2×1-reconstructed Si(100) slab with both atoms of every dimer singly Cl-terminated, surface Si atom (bonded to 3 Si, and to C of the adsorbate; 1.9 Å below the adsorbate-free surface's top heavy atom) beside reacted InMe3 (split into C2H6ClIn (with Cl from the slab, with no bond to the surface) and CH3 (on Si)), θ = 0.85 nm⁻² by HSE06 ΔSCF on r2SCAN+rVV10 geometries (remark: its lab check passed, but had no case like this; other products may be lower) → core-level Si 2p3/2 binding energy (from the vacuum level of the adsorbate-free surface, calibrated to one measured line) 105.27 eV, core-level Si 2p3/2 binding-energy shift (relative to the substrate's own line) 0.20 eV